{"compound": "BaMg₂(AsO₄)₂", "space_group": "No. 148", "method": "r²SCAN", "energy separation ΔE to the next valence band [eV]": 0.00}
{"compound": "CaFeAgP", "space_group": "P4/nmm", "method": "r²SCAN", "bulk elastic modulus [GPa]": 63}
{"compound": "YRhAs", "space_group": "No. 189", "method": "r²SCAN", "ħω_p [eV]": 2.83, "RMS Fermi velocity [×10⁵ m/s]": 3.01, "resistivity–mean free path product (ρλ) [×10⁻¹⁶ Ω m²]": 20.0, "lowest Drude plasma frequency [eV]": 2.26, "maximum plasma frequency [eV]": 3.71, "ρ × λ (best axis) [×10⁻¹⁶ Ω m²]": 13.3}
{"compound": "NpSi3", "space_group": "Pm-3m", "method": "r²SCAN", "total DOS at the Fermi energy calculated with SOC [per eV per atom]": 0.55}